Calculated properties

MgLa2SnO6(11-20) slab in R-3, 11.4 Å film by HSE12 -> calculated smallest direct gap 4.772 eV